First-principles data

Formula; Symmetry; Theory; Remark; Formation energy from the elements [eV atom⁻¹]
Ge1 Pb1 S2; R-3m, no. 166; DFT (LDA); -; -0.46
As2 B1 Ti6; P-62m, no. 189; r2SCAN+rVV10; -; -0.92
La4 Ni1 Pt3 Zn2; Cm, no. 8; DFT (r2SCAN); -; -0.85
RbZn4P2As; P4/mmm; PET-OMat-S (machine-learned potential); -; -0.30
BaCaZnSn; F-43m; r2SCAN+rVV10; -; -0.51
In1 N6 Sc5; P2/m, no. 10; optPBE-vdW; -; -1.69
Ge1 Mg4 Se5; I4/m, no. 87; DFT-PBEsol; -; -1.05
Al1 La1 Pd2; R-3m, no. 166; DFT (LDA); -; -0.86
Pt1 Ru2 Ti1; P4/mmm, no. 123; hybrid DFT (HSE06); -; -0.57
Au1 Ga1 Zn1; P-62m, no. 189; LAK; doubtful: it includes the strain energy of another functional's geometry; -0.06
Mo3N2; R-3c; DFT (r2SCAN); -; -0.35
Cu1 Ni2 Ru1; P-6m2, no. 187; hybrid DFT (HSE06); doubtful: it includes the strain energy of another functional's geometry; 0.23
In2 S1; Cmcm, no. 63; BEEF-vdW; -; -0.36
Cu1 Fe1 P1; P4/nmm, no. 129; rev-vdW-DF2; -; -0.35
Cd2 K2 Sn1 Te4; C2/m, no. 12; hybrid DFT (HSE06); -; -0.73
Cd1 Pb3 Se4 Sn2 Te2; C2, no. 5; PET-OMat-S (machine-learned potential); -; -0.44
C8 Ge1 Si7; R3m, no. 160; hybrid DFT (HSE06); doubtful: it includes the strain energy of another functional's geometry; -0.22
LiHfPtAl; F-43m; RPA@r2SCAN; -; -0.90
C3 Mo2 Si1 Zr2; Imm2, no. 44; BEEF-vdW; doubtful: it includes the strain energy of another functional's geometry; -0.09
Mo1 Ni5; P-62m, no. 189; DFT (LDA); -; -0.10
Au2 Ca2 P1 Sb1; P3m1, no. 156; DFT-PBEsol; -; -0.82
Cs1 Cu3 O2; P-3m1, no. 164; DFT (r2SCAN); -; -0.84
Al2 In2 S3 Te3; Cm, no. 8; PBEsol+D3(BJ); doubtful: it includes the strain energy of another functional's geometry; -0.46
C1 Hf3 Si1; Pm-3m, no. 221; DFT (LDA); -; -0.46